First-principles data

* As–As bonded As dangling bond with two further Ga back-bonds, close to the Al₂O₃-on-As-terminated GaAs(001) interface, 1.2 Å into the GaAs from interface 1, the upper As-terminated (001) face of GaAs against Al2O3, total charge 0, reaction: among the atoms of As• + HCl, a step that breaks Cl-H and forms As-H: HISS (remark: one path at one site in one model; a more direct path may be much lower; not checked against measurements) energy of the transition state relative to the neutral passivated site alone and a free H atom -1.04 eV